Simulation summary

Crystal & Symmetry & Functional & Magnetisation [T] & Spin polarisation at Fermi level [%] \\
\hline
CoFe3Ta2 & P63/mmc, No. 194 & r2SCAN meta-GGA & 1.19 & 3 \\
AlY & Cmcm, No. 63 & r2SCAN meta-GGA & 0.065 & 29 \\